{"compound": "SiO₂(101) (α-cristobalite, single SiOH: 4.9 nm⁻²)", "system": "surface O atom (bonded to Si, and to Hf of the adsorbate; 0.3 Å below the adsorbate-free surface's top heavy atom) beside the adsorbed product of the step O-HfCl3* + NH3 → O-HfCl2(NH2)* + HCl (earlier: HfCl4 binds at O-H and loses Cl as HCl), surface concentration Γ = 0.61 nm⁻²", "method": "HSE06 ΔSCF on r²SCAN+rVV10 geometries", "remark": "its lab check passed, but had no case like this; the product may have lower forms", "core-level O 1s binding energy (from the vacuum level of the adsorbate-free surface, calibrated to one measured line) [eV]": 537.15, "core-level O 1s binding-energy shift (relative to the substrate's own line) [eV]": -0.80}